Within hybrid DFT (HSE06), the Ir-Rh-Pt-Al compound Ir5RhPt2Al8 (No. 69) is found to have a density of states within about 0.4 eV of the Fermi level of 0.191 states/eV per atom and an energy of mixing from Rh3PtAl4 and Ir3PtAl4 in the Pmmm structure of 0.681 meV/atom.

N-site H (site 2 of 3) in niobium vanadium nitride Nb4VN5 (No. 187) (sublattice concentration 1/20) was studied in r2SCAN+D3(BJ), where its substitution energy equals 4.8 eV.

Within DFT (PBEsol), the (0 1 0) surface plane of Mo-Ag compound Mo6Ag (No. 69) (slab thickness = 11.0 Å) is found to have a density of states within about 0.2 eV of the Fermi level of 0.766 states/eV per atom.

A neutral missing Ga atom (site 5 of 5) in gallium aluminum phosphide Ga5Al2P7 (No. 160) (42-atom supercell) was studied in hybrid DFT (HSE06), where its theoretical widest gap near the Fermi level equals 1.167 eV and its theoretical gap between filled and empty levels equals 0.000 eV.

Se-site Cl (site 3 of 3) in a sheet of ordered InSe0.75S0.25 (sublattice concentration 1/12) was studied in hybrid DFT (HSE06) (remark: doubtful: it includes the strain energy of another functional's geometry), where its substitution energy equals 1.0 eV.

Fe-site Pb in B2 CoFe (sublattice concentration 1/16) was studied in DFT (PBEsol), where its substitution energy equals 2.0 eV.

Within mBEEF, Ca5InGa2 (Fmmm) is found to have a density of states within about 0.4 eV of the Fermi level of 0.745 states/eV per atom.

Within DFT (PBEsol), a (001) film of Y2NiSi2 (about 9 Å thick (on the ordered crystal's own axes), with Lu for the outermost Y) is found to have a density of states within about 0.2 eV of the Fermi level of 0.506 states/eV per atom.

Within DFT (PBEsol), Nb-site Rh in A15 triniobium aluminide (sublattice concentration 1/24) is found to have a density of states within about 0.4 eV of the Fermi level of 1.117 states/eV per atom.

Within DFT (r2SCAN), the (1 0 0) surface plane of Sr-Zn-In-Sn compound SrZnIn2Sn (No. 107) (slab thickness = 9.5 Å) is found to have a density of states within about 0.2 eV of the Fermi level of 0.461 states/eV per atom.

A neutral Al-on-Rh antisite (site 1 of 3) in La2Rh4Ga3Al (P-4m2) (30-atom cell) was studied in hybrid DFT (HSE06), where its density of states within about 0.4 eV of the Fermi level equals 0.488 states/eV per atom.

Within DFT (r2SCAN), Ge-site C (site 1 of 5) in Ge5Si7 (No. 6) (sublattice concentration 1/10) is found to have a lattice constant a of 5.414 Å, a lattice constant b of 3.842 Å, a lattice constant c of 11.55 Å, a mean distance from the doped site to its 4 nearest neighbours of 2.019 Å and a change in volume per atom of -5.426 %.